Calculated properties

With HSE06+D3, we obtain for OPb2S (space group P4/nmm, No. 129) a magnetization M of 0.00 μB per atom. With DFT-r2SCAN, we obtain for Sr2PO3N (space group C2/m) a magnetization M of 0.00 μB per atom. Calculations on half-Heusler ZrNiSn (space group F-43m) with DFT-r2SCAN yield a magnetization M of 0.00 μB per atom. With DFT-r2SCAN, we obtain for AlFe2Si3 (space group P4/nmm, No. 129) a magnetization M of 0.00 μB per atom. With r²SCAN+rVV10, we obtain for BaLa3Te4 (space group Pm-3m, No. 221) a magnetization M of 0.00 μB per atom. Calculations on NaLaPo2 (space group Fd-3m) with r²SCAN+rVV10 yield a magnetization M of 0.00 μB per atom. With r²SCAN+rVV10, we obtain for CuReZr2 (space group Fm-3m, No. 225) a magnetization M of 0.00 μB per atom. With r²SCAN+D4, we obtain for gold monoselenide (AuSe) (space group Fmmm, No. 69) a magnetization M of 0.00 μB per atom. Calculations on AcO4Pa (space group Cmc21, No. 36) with r²SCAN+rVV10 yield a magnetization M of 0.00 μB per atom. With DFT-r2SCAN, we obtain for S4SrY2 (space group Fd-3m, No. 227) a magnetization M of 0.00 μB per atom. With DFT-r2SCAN, we obtain for Si4TaW (space group P6222, No. 180) a magnetization M of 0.00 μB per atom. With DFT (LDA), we obtain for ordered Zr0.5Ti0.5Ge0.5Si1.5 (space group Pmma, No. 51) a magnetization M of 0.00 μB per atom. Calculations on F10O11Sc8Sn4 (space group P1, No. 1) with r²SCAN+rVV10 yield a magnetization M of 0.00 μB per atom. With DFT-r2SCAN, we obtain for Cs2InLi3O4 (space group Ccce, No. 68) a magnetization M of 0.00 μB per atom. Calculations on H5LiPdSr2 (space group Pmmm, No. 47) with DFT-r2SCAN yield a magnetization M of 0.00 μB per atom. Calculations on Br2Cs2I2Yb (space group Cmmm, No. 65) with r²SCAN+rVV10 yield a magnetization M of 0.00 μB per atom.